Computed values

Task: estimate the DFT (PBE) result for the (111) face of face-centered cubic Pd (9.0 Å film).
Answer: mean density of states in a window of roughly ±0.2 eV centred on EF 2.357 states/eV per atom

Q: What does DFT (PBEsol) give for the (111) surface of Mg2OsH6 (Fm-3m) (11.5 Å film)?
A: The specific surface energy is 0.55 J m-2.

Q: What does BLYP give for a neutral hafnium vacancy (next to 6 N) in trigonal CHf₃N₂ (P3̄m1) (24-atom cell, from the pure elements) (remark: doubtful: it includes the strain energy of another functional's geometry)?
A: The E_f is 1.60 eV.

Q: What does HSE06@PBE give for a sheet of In3Ga3S2Se4 (Cm) (2 layers) (remark: doubtful)?
A: The ionization potential is 5.86 eV.

Task: estimate the vdW-DF2 result for the (112̄0) face of rhombohedral B₂NP (R3m) (7.3 Å film).
Answer: ionization potential 5.38 eV

Q: What does r2SCAN meta-GGA give for the (100) surface of HPbOBr (Pnma) (7.3 Å film)?
A: The ionization potential is 6.76 eV.

Q: What does DFT (PBEsol) give for a (110) film of CTa (about 8 Å thick, with Zr for the outermost Ta)?
A: The vacuum work function is 3.24 eV.

Task: estimate the PBE0@PBE result for the (110) face of NaCl-type CaSe (8.3 Å film).
Answer: ionization potential 5.45 eV